First-principles data

Compound, Symmetry, System, Functional, Remark, Result
stishovite (silica), -, strained +2.25% in shear between [001] and [110], DFT-LDA, -, hole effective mass (harmonic mean over directions) 1.225 mₑ; total energy per atom referenced to zero strain 3.038 meV/atom; shearing stress 5.574 GPa
PbCdS2O6, Pm, +0.75% biaxial strain in the (001) plane, DFT (PBEsol), -, hole effective mass (harmonic mean over directions) 1.570 mₑ; total energy per atom referenced to zero strain 0.265 meV/atom; average of the two in-plane principal stresses (tension taken as positive) 0.656 GPa
Zn3InAlO6, R3m, -, DFT-LDA, -, hole effective mass (harmonic mean over directions) 1.136 mₑ
SnGeSeTe, Pmn21, -, rev-vdW-DF2, doubtful: the gap is so narrow that the bands may be inverted, hole effective mass (harmonic mean over directions) 0.183 mₑ